Computed values

## rutile MoO2 [P42/mnm], (001) surface, 6.3 Å film
PBEsol results
mean NN distance: 1.864 Å
film thickness (nucleus to nucleus): 4.641 Å
minimum nearest-neighbour distance: 1.846 Å

## FeMoP [No. 62]
MACE-MPA-0 (machine-learned potential) results
volume: 12.0 A^3/atom

## fluorite-type CrH2, Hf_Cr, site fraction 1/8
PBE results
remark: not the ground state
ΔE_sub: -1.57 eV

## Ga3InAl2As4N2 [No. 8]
PET-MAD-S 1.6 (machine-learned potential) results
Voigt–Reuss–Hill shear modulus: 50.45 GPa
Young's modulus E in the Hill approximation: 127.2 GPa
ω_max(Γ) of the simulation cell: 676.1 cm⁻¹
formation energy referenced to the P31m phases of Al2InGa3As6 and Al2InGa3N6: 151.3 meV per atom
Hill-averaged Poisson ratio: 0.260
aggregate compressional wave velocity VP: 5.483 km/s

## NbP [No. 109], (110) face, 3.5 Å thin film
LDA results
specific surface energy: 2.55 J/m^2

## NbTaLi2O6 [No. 148]
MS2 results
remark: doubtful: it includes the strain energy of another functional's geometry
E_form: -2.68 eV/atom

## cuprite Cu2O, (111) face, 7.5 Å thin film
HSE06 results
computed minimum direct energy gap: 1.915 eV
expt.: bulk Cu2O (cuprite, Pn-3m): band gap 2.2 eV

## C49 TiSi2 [Cmcm], (100) surface, 8.9 Å film
RPBE results
remark: doubtful: it includes the strain energy of another functional's geometry
specific surface energy: 1.82 J/m^2